Simulation summary

MnCoGe2 in P21, #4 by r2SCAN meta-GGA → volumetric mass density 8.27 g/cm^3, energy relative to competing phases 169 meV atom⁻¹, cohesion energy 3.94 eV/atom, D(EF) 0.48 per eV per atom